Simulation summary

With DD-r2SCANH, we obtain for strontium hexafluorozirconate (SrZrF6) (No. 225) a calculated energy band gap of 13.6 eV. Calculations on PdSe2Br6 (No. 2) (pressurized to 2 GPa) with r2SCAN+D3(BJ) yield a calculated energy band gap of 1.1 eV. With r²SCAN, we obtain for RuTiGe (No. 187) a calculated energy band gap of 0.0 eV. Calculations on AsNO (No. 24) (fixed PNO cell) with PBEsol+D3 yield a calculated energy band gap of 2.1 eV. Calculations on Zn4SrBaO6 (No. 12) with PBEsol yield a calculated energy band gap of 1.4 eV. Calculations on Ag2SiSn (No. 123) (fixed Ag2GaSn cell) with HISS yield a calculated energy band gap of 0.0 eV. Calculations on Nb3Sc2Zn (P4/mmm) (on the lattice of Zr3Sc2Zn) with r²SCAN yield a calculated energy band gap of 0.0 eV. With HISS, we obtain for AgZn3Ca6Ba2 (No. 107) a calculated energy band gap of 0.0 eV.